| formula | symmetry | case | theory | remark | result |
|---|---|---|---|---|---|
| Sr4PtTi3O12 | P4/m | electrons | HSE06 with spin–orbit coupling | - | maximum PF/τ at 600 K with a Seebeck coefficient of at least 100 μV/K in magnitude 19 ×10¹⁰ W/(m K² s) |
| La4Si2O7S3 | I41/amd | at 600 K | r2SCAN | - | intragrain lattice thermal conductivity along a for a grain size of 100 nm 1.1 W/m-K; b-axis lattice thermal conductivity of a single 100 nm grain 1.1 W/m-K; lattice thermal conductivity κ_L of an individual 100 nm crystallite along the c axis 0.82 W/m-K |
| ZnHgS2 | Pmn2_1, orthorhombic | 300 K | r2SCAN | - | frequency below which phonons contribute 50% of κ_L in 100 nm grains 71 cm-1; frequency below which phonons contribute 90% of κ_L in 100 nm grains 151 cm-1 |
| Sr2Cu2O5 | Pbam | - | r2SCAN with spin–orbit coupling | The undoped crystal's own electrons and holes change the coefficient by 10 μV/K or more up to 10²¹ per cm³ at 300 K, up to 10²¹ at 600 K and up to 10²¹ at 900 K, and the second set's often at heavier doping and lower temperature too. Those values, of which some even have their sign reversed, hang on the overlap, and on giving electrons and holes the same relaxation time. r2SCAN can close a real gap. HSE06 gives these bands a gap of 0.29 eV | thermopower S (undoped, T = 300 K) -17 μV K⁻¹; thermopower S (undoped, T = 600 K) -26 μV K⁻¹; thermopower S (undoped, T = 900 K) -35 μV K⁻¹ |
| CdBeSe2 | Pmn21 | - | r2SCAN | - | n (E ∥ a) 2.430; n (E ∥ b) 2.544; n (E ∥ c) 2.463 |
| AgSm3SiS7 | P6_3, hexagonal | 600 K | r2SCAN | - | median phonon group velocity (heat-carrying modes, κ_max direction) 1.8 km/s; median relaxation time of heat-carrying phonons along the highest-κ direction 4.2 ps |
| NbAu2 | P6/mmm | at 300 K | r2SCAN | These force constants put the top of the spectrum at 198 cm⁻¹, where frozen waves give 189, so the fit is doubtful | heat-carrier mean free path (median) 21 nm; median group velocity of heat-carrying phonons 2.5 km/s; median lifetime of the phonons responsible for heat conduction 7.7 ps |
| ZrFeIrAl | F-43m | - | r2SCAN | - | square root of the per-axis mean-square displacement (MSD) of Zr at 298 K 0.053 Å; square root of the per-axis mean-square displacement (MSD) of Fe at 298 K 0.062 Å; square root of the per-axis mean-square displacement (MSD) of Ir at 298 K 0.054 Å; square root of the per-axis mean-square displacement (MSD) of Al at 298 K 0.067 Å |
| Ti4BaO9 | Pmmn, orthorhombic | Ba 3d core level, reference: barium, in space group 229 | r2SCAN | - | VBM-referenced binding energy (BE) 778.61 eV; core-level shift -1.89 eV; core-level binding energy shift due to initial-state effects -3.80 eV; relaxation contribution to the binding energy shift 1.91 eV |
| WTiCaO6 | P-31c, trigonal | holes | HSE06 with spin–orbit coupling | - | Seebeck coefficient at 900 K and a carrier concentration of 1e+18 cm⁻³ 857 μV K⁻¹; Seebeck coefficient at 900 K and a carrier concentration of 1e+19 cm⁻³ 659 μV K⁻¹; Seebeck coefficient at 900 K and a carrier concentration of 1e+20 cm⁻³ 460 μV K⁻¹; Seebeck coefficient at 900 K and a carrier concentration of 1e+21 cm⁻³ 264 μV K⁻¹ |
| CrGdTeO6 | P-31c, trigonal | 600 K | r2SCAN+U | - | κ_lat (a axis) 5.4 W/m-K; phonon thermal conductivity along b 5.4 W/m-K; lattice part of the thermal conductivity along c 4.3 W/m-K |
| YO4N | Pcca, orthorhombic | - | r2SCAN+rVV10 | - | mass-specific isochoric heat capacity at 298 K 0.589 kJ/(kg K) |
| cubic InAgCs2Cl6 | - | electrons | HSE06 with spin–orbit coupling | - | Seebeck coefficient at 600 K and a carrier concentration of 1e+18 cm⁻³ -426 μV K⁻¹; Seebeck coefficient at 600 K and a carrier concentration of 1e+19 cm⁻³ -234 μV K⁻¹; Seebeck coefficient at 600 K and a carrier concentration of 1e+20 cm⁻³ -81 μV K⁻¹ |
| tetragonal BaO2 | I4/mmm | electrons | PBEsol on HSE06 bands | - | DOS effective mass including valley degeneracy at 300 K 0.65 m_e; effective DOS N_eff (T = 300 K) 1.3 ×10¹⁹ per cm³; modeled Seebeck coefficient at a carrier concentration of 1 × 10¹⁸ cm⁻³ and 300 K -390 μV K⁻¹; highest model-predicted power factor (PF) at 300 K 1.6 μW/(cm K²); ε_∞ 3.20; ε_s 18.6 |
| Sr2AlMoO6 | I4/mmm | - | r2SCAN+U | without LO-TO splitting | maximum zone-center phonon frequency (no LO-TO splitting) 852 cm-1 |
| InS | Pnnm, orthorhombic | - | r2SCAN | - | hole polaron binding energy (Fröhlich model) 29 meV; Fröhlich binding energy for electrons 24 meV |